formula & symmetry & system & measured & method & electronic contribution to the relative permittivity at the independent-particle level \\
\hline
Rb$_{2}$SBr$_{6}$ & Fm-3m & gap: HSE06, wavelength: 589, thickness: 500 & - & r2SCAN+rVV10 with independent particles and HSE06's gap & 5.97 \\
thallium antimony sulfide & Pm & gap: HSE06, wavelength: 589, thickness: 500 & TlSbS2 (P-1): electronic permittivity = 10.732 (300 K, refractive index dispersion) & r2SCAN with independent particles and HSE06's gap & 11.25 \\